We ran DFT-r2SCAN on a Zn atom (bonded to 4 O; 3.08 Å from the defect) at an O vacancy (charge 0; the missing O was bonded to 2 In, 1 Ga and 1 Zn; nearest metals Ga at 1.7 Å, In at 2.0 Å, In at 2.2 Å, Zn at 2.2 Å and Zn at 3.1 Å) in amorphous mixed oxide of indium, gallium and zinc in the atomic proportions 2:1:1 (remark: not checked against measurements; a learned potential made the glass; it may ionize in a larger cell; with the core hole its sign may differ) and found that its initial-state Zn 1s binding-energy shift (relative to its element's mean in the defect-free film) is 0.38 eV and its initial-state Zn 1s binding-energy shift (relative to the same atom without the defect) is -0.01 eV.